monoclinic AuICl$_2$ (C2/m) was studied in r2SCAN+D4, where its magnetic moment per atom equals 0.00 μB per atom.